First-principles data

Crystal; Case; Functional; Remark; EB(Zr 3d5/2) − EB(substrate Zr 3d5/2) [eV]
surface-hydroxylated m-ZrO2(-111) (4.5 OH_br/nm²); "surface Zr atom (bonded to 6 O, and to O of the adsorbate; 1.6 Å below the adsorbate-free surface's top heavy atom; one of 2 alike) beside intact adsorbed acetylacetone (enol), at a coverage of 0.75/nm²"; HSE06 ΔSCF on r²SCAN+rVV10 geometries; "its lab check passed, but had no case like this; at best metastable, as a reacted form is lower; a bond of the surface opens; less sure for a transition metal in a compound"; -0.24